Computed values

Pt2IrIn (P4/mmm)
functional: MACE-MPA-0 (machine-learned potential)
shear modulus (Hill average): 70.98 GPa
Young's modulus (Hill average): 191.1 GPa
elastic constant C11: 273.8 GPa
elastic constant C12: 178.7 GPa
elastic constant C13: 172.8 GPa
elastic constant C33: 268.0 GPa

Ge2Si (P3m1)
functional: GGA-PBEsol
shear modulus (Hill average): 53.87 GPa
Young's modulus (Hill average): 131.3 GPa
elastic constant C11: 157.4 GPa
elastic constant C12: 43.60 GPa
elastic constant C13: 33.03 GPa

YPd4B (P6/mmm)
functional: PET-OMat-S (machine-learned potential)
shear modulus (Hill average): 51.52 GPa
Young's modulus (Hill average): 137.4 GPa
elastic constant C11: 214.8 GPa
elastic constant C12: 105.3 GPa
elastic constant C13: 87.29 GPa
elastic constant C33: 247.2 GPa

Ca3Au8 (Im-3m)
functional: MACE-MPA-0 (machine-learned potential)
shear modulus (Hill average): 10.02 GPa
Young's modulus (Hill average): 27.84 GPa
elastic constant C11: 47.86 GPa
elastic constant C12: 38.59 GPa
elastic constant C44: 16.69 GPa
Poisson's ratio (Hill average): 0.389